Co4HfZrSi4 (space group Cmmm), +5.4% [010]/[100] shear strain by PW91 → electronic density of states near the Fermi level (within about 0.2 eV) 0.499 states/eV per atom
Pt5RuGe2Si (space group Pm) by GGA-PBE → electronic density of states near the Fermi level (within about 0.2 eV) 0.540 states/eV per atom
HfNbCN (space group R3m) by GGA-PBEsol → electronic density of states near the Fermi level (within about 0.2 eV) 0.324 states/eV per atom, mean Fermi speed 6.833 10⁵ m/s
ZrTiN2 (space group P4/mmm) by GGA-PBEsol → electronic density of states near the Fermi level (within about 0.2 eV) 0.414 states/eV per atom, mean Fermi speed 7.380 10⁵ m/s
Hf2TiSe6, atomically thin sheet by LDA (remark: doubtful) → electronic density of states near the Fermi level (within about 0.2 eV) 0.138 states/eV per atom
γ-Nb4N3, biaxial ε_∥ = -1.6%, (001) plane by GGA-PBE → electronic density of states near the Fermi level (within about 0.2 eV) 0.372 states/eV per atom
GeSiCSn (space group Pmm2) by GGA-PBEsol → electronic density of states near the Fermi level (within about 0.2 eV) 0.284 states/eV per atom, mean Fermi speed 8.246 10⁵ m/s
MnHg2Pb2 (space group Fmmm) by GGA-PBE → electronic density of states near the Fermi level (within about 0.2 eV) 0.582 states/eV per atom, spin polarization ratio near the Fermi energy -13.69 %, largest on-site spin moment 2.945 μB
TaSbI (space group P3m1) by LDA → electronic density of states near the Fermi level (within about 0.2 eV) 0.733 states/eV per atom, mean Fermi speed 4.119 10⁵ m/s
HfTa2NbC4 (space group I4/mmm), +2.25% biaxial strain in the (110) plane by LDA → electronic density of states near the Fermi level (within about 0.2 eV) 0.308 states/eV per atom
TiMoS3 (space group P2_1/m), -2.25% (001) biaxial strain, out-of-plane dimension fixed by GGA-PBEsol → electronic density of states near the Fermi level (within about 0.2 eV) 0.314 states/eV per atom, strain-induced change in total energy 13.51 meV atom⁻¹, half-trace of the in-plane stress tensor (compression negative) -6.121 GPa
MnNiP (space group P-62m) by GGA-PBE → electronic density of states near the Fermi level (within about 0.2 eV) 0.635 states/eV per atom, spin polarization ratio near the Fermi energy -55.21 %, largest on-site spin moment 2.319 μB